Calculated properties

Q: What does PBE+D3(BJ) give for V₂S₃Se (P6̄m2, no. 187) (P-6m2 order with 20% unlike pairs)?
A: The cell volume per atom is 17 A^3/atom.

Task: estimate the DFT (PBEsol) result for CdHgTe₂ (R3̄m, no. 166).
Answer: cell volume per atom 27 A^3/atom

Task: estimate the DFT (PBEsol) result for Sn₃Si (P6̄m2, no. 187).
Answer: cell volume per atom 31 A^3/atom

Q: What does r2SCAN meta-GGA give for SiGe₅P₈ (Pm, no. 6)?
A: The cell volume per atom is 23 A^3/atom.